Simulation summary

| Compound | Symmetry | System | Theory | Remark | Result |
|---|---|---|---|---|---|
| orthorhombic ZrSSe | Pnma | neutral F(i), 24-site supercell | r2SCAN | - | max. displacement of host atoms 0.248 Å |
| cubic Hf6PtSn | Pm-3 | - | GAM | - | mean density of states in a window of roughly ±0.4 eV centred on EF 1.069 states/eV per atom |
| rhombohedral Ag12In6Sn | R-3 | neutral In(Ag) (10-fold site), 38-site supercell | HISS | - | mean density of states in a window of roughly ±0.4 eV centred on EF 0.230 states/eV per atom |
| (100) monoclinic ordered GaP0.4As0.4Sb0.2 surface | C2 | 17.9 Å thick film | HSE06 | - | conduction band minimum below the vacuum level 3.50 eV |
| rhombohedral AgNCO | R-3 | Ga(Ag), 1 out of 6 | r2SCAN | doubtful: the cell isn't fully relaxed | ΔE_sub 0.37 eV |
| YRuIn3 | Pm-3m | neutral In interstitial, 30-atom cell, from the pure elements | r²SCAN+SOC | doubtful: it includes the strain energy of another functional's geometry | defect formation enthalpy ΔHf 2.88 eV |
| TiSiC2 | P-4m2 | P substituting for C, 12.5% P | r²SCAN+D3(BJ) | - | total magnetic moment per cell 0.984 μB; highest spin magnetic moment among all atomic sites 0.142 μB |
| (110) tetragonal Ti2NbRh3 surface | P4/mmm | 6.2 Å thick film | r2SCAN | - | E_surf 2.11 J m⁻² |